Computed values

With GGA-PBEsol, we obtain for tetragonal Pb4CdS5 [I4/m, no. 87] a calculated bandgap of 0.74 eV. With SevenNet-l3i5 (machine-learned potential), we obtain for rhombohedral Ca2LaBiO6 [R-3, no. 148] an elastic constant C44 of 50.91 GPa and a Poisson's ratio from the Hill-averaged bulk and shear moduli of 0.277. With HSE, we obtain for the (10-11) surface of NiCu2 [P-3m1] (10.2 Å film) a DOS near EF (about ±0.2 eV) of 0.419 states/eV per atom. Calculations on a neutral La vacancy in tetragonal La2Ni4AuSb3 [P-4m2, no. 115] (30-atom supercell, elemental reference states) with r²SCAN yield an energy of formation of 4.46 eV. Calculations on the (101) surface of Pd2Au2Al [I4/mmm] (8.6 Å film) with r2SCAN+SOC yield a work function of 4.55 eV. Calculations on the (10-10) face of hexagonal BaMn3As3 [P63/m, no. 176] (15.0 Å thick film) with HSE yield a calculated bandgap of 0.00 eV. With r²SCAN, we obtain for Fe substituting for Cd in CdP2 [Pna21] (12.5% Fe) a calculated largest eigenvalue gap in the neighborhood of the Fermi level of 0.700 eV and a calculated E_LUMO − E_HOMO of 0.700 eV. As measured, undoped CdP2 (phase not stated) has a band gap of 2.02 eV. Calculations on a neutral native Cr interstitial in triclinic Cr2Ta2C3 [P-1, no. 2] (supercell of 35 atoms) with GGA-PBEsol (remark: doubtful: it relaxed to a cell whose proportions differ from the given one's by over 8%) yield a DOS near EF (about ±0.4 eV) of 0.525 states/eV per atom. Calculations on Ge substituting for Ru in rhombohedral Ba2LaRuO6 [R-3, no. 148] (substituted fraction x = 1/4) with HSEsol (remark: not the ground state) yield a calculated largest eigenvalue gap in the neighborhood of the Fermi level of 0.625 eV, a total magnetic moment per cell of 2 μB and a maximum spin magnetic moment on a single atom of 0.526 μB. Calculations on the (110) face of tetragonal TiRh2Al3 [P4/mmm, no. 123] (4.2 Å thick film) with GGA-PBEsol yield a DOS near EF (about ±0.2 eV) of 0.802 states/eV per atom. Calculations on Fe substituting for Pt in C15 EuPt2 (substituted fraction x = 1/16) with HSE yield a substitutional energy of 1.26 eV. With SevenNet-l3i5 (machine-learned potential), we obtain for a neutral Al-on-Ge antisite defect (site 2 of 2) in cubic Fe2AlGe [Pm-3m, no. 221] (32-atom supercell, elemental reference states) an energy of formation of -0.51 eV. Calculations on the (001) face of tetragonal Ag3Te2 [P-421m, no. 113] (20.5 Å thick film) with r²SCAN yield a work function of 5.21 eV. Calculations on orthorhombic La6Co6Ni6As11P [C222, no. 21] with OFR2 yield a DOS near EF (about ±0.4 eV) of 0.610 states/eV per atom. With HSE, we obtain for As substituting for Pb in galena (lead sulfide) (substituted fraction x = 1/16) (remark: doubtful: it includes the strain energy of another functional's geometry) a substitutional energy of 2.06 eV. Calculations on a two-dimensional structure of monoclinic NbFe2Te3 [P21/m, no. 11] (2 layers thick) with r2SCAN+rVV10 yield a DOS near EF (about ±0.2 eV) of 0.294 states/eV per atom, a spin polarization near EF of -31.66 % and a maximum spin magnetic moment on a single atom of 2.849 μB.